Q: What does PBEsol on HSE06 geometries give for the model's 2 Al atoms bonded to three O and two N in the amorphous Al2O3 in a stack of amorphous Al$_{2}$O$_{3}$ film on amorphous Si$_{3}$N$_{4}$ (remark: atoms' shifts narrowly missed their lab check; one small model of the interface; the frozen core made Al's shifts 12% off in test molecules)?
A: The site-averaged Al 2p XPS binding energy shift from the mean peak position inside the amorphous Al$_{2}$O$_{3}$ (initial-state approximation) is -0.14 eV, the lowest initial-state contribution to the aluminum 2p chemical shift from the mean peak position inside the amorphous Al$_{2}$O$_{3}$ is -0.51 eV and the maximum initial-state Al 2p XPS chemical shift, measured from the mean peak position inside the amorphous Al$_{2}$O$_{3}$ is 0.22 eV.

Task: estimate the PBEsol on HSE06 geometries result for the model's 21 Al atoms bonded to four O in the amorphous Al2O3 in a stack of amorphous Al$_{2}$O$_{3}$ film on amorphous In$_{3}$GaZn$_{2}$O$_{8}$ (remark: atoms' shifts narrowly missed their lab check; one small model of the interface; the frozen core made Al's shifts 12% off in test molecules).
Answer: site-averaged Al 2p XPS binding energy shift from the mean peak position inside the amorphous Al$_{2}$O$_{3}$ (initial-state approximation) -0.14 eV, lowest initial-state contribution to the aluminum 2p chemical shift from the mean peak position inside the amorphous Al$_{2}$O$_{3}$ -0.80 eV and maximum initial-state Al 2p XPS chemical shift, measured from the mean peak position inside the amorphous Al$_{2}$O$_{3}$ 0.62 eV

Q: What does PBEsol on HSE06 geometries give for the model's 19 Al atoms bonded to four O in the amorphous Al2O3 in a stack of amorphous HfO2 on amorphous Al2O3 (remark: atoms' shifts narrowly missed their lab check; one small model of the interface; the frozen core made Al's shifts 12% off in test molecules)?
A: The site-averaged Al 2p XPS binding energy shift from the mean peak position inside the amorphous Al$_{2}$O$_{3}$ (initial-state approximation) is -0.03 eV, the lowest initial-state contribution to the aluminum 2p chemical shift from the mean peak position inside the amorphous Al$_{2}$O$_{3}$ is -0.40 eV and the maximum initial-state Al 2p XPS chemical shift, measured from the mean peak position inside the amorphous Al$_{2}$O$_{3}$ is 0.35 eV.

Task: estimate the PBEsol on r²SCAN geometries result for the model's 6 Al atoms bonded to eight Ti and one Hf in the electrode in a stack of monoclinic HfO2(001) between Ti3AlC(001) electrodes (remark: atoms' shifts narrowly missed their lab check; one small model of the interface; the stack's own moments are left out; the frozen core made Al's shifts 12% off in test molecules).
Answer: mean ΔE$_{B}$(Al 2p) (initial state, relative to the electrode-interior mean) -0.23 eV, minimum initial-state Al 2p core-level shift relative to the mean line inside the electrode -0.38 eV and maximum initial-state ΔE$_{B}$(Al 2p) relative to the mean E$_{B}$ inside the electrode 0.11 eV

Q: What does PBEsol on HSE06 geometries give for the model's 2 Al atoms bonded to six O in the amorphous Al2O3 in a stack of Al$_{2}$O$_{3}$ on In$_{0.5}$Ga$_{0.5}$As(001) with cation termination (remark: atoms' shifts narrowly missed their lab check; one small model of the interface; the alloy is an ordered stand-in; the frozen core made Al's shifts 12% off in test molecules)?
A: The site-averaged Al 2p XPS binding energy shift from the mean peak position inside the amorphous Al$_{2}$O$_{3}$ (initial-state approximation) is 0.17 eV, the lowest initial-state contribution to the aluminum 2p chemical shift from the mean peak position inside the amorphous Al$_{2}$O$_{3}$ is 0.14 eV and the maximum initial-state Al 2p XPS chemical shift, measured from the mean peak position inside the amorphous Al$_{2}$O$_{3}$ is 0.20 eV.

Task: estimate the PBEsol on HSE06 geometries result for the model's 24 Al atoms bonded to four As in the In0.5Al0.5As in a stack of pseudomorphic In$_{0.5}$Al$_{0.5}$As/In$_{0.5}$Ga$_{0.5}$As(001) (remark: atoms' shifts narrowly missed their lab check; one small model of the interface; the alloy is an ordered stand-in; the frozen core made Al's shifts 12% off in test molecules).
Answer: average Al 2p binding-energy shift in the initial-state approximation, referenced to the mean of the aluminum atoms inside the In$_{0.5}$Al$_{0.5}$As -0.01 eV, lowest initial-state contribution to the aluminum 2p chemical shift from the mean peak position inside the In$_{0.5}$Al$_{0.5}$As -0.02 eV and maximum initial-state chemical shift of the Al 2p binding energy from its average inside the In$_{0.5}$Al$_{0.5}$As 0.00 eV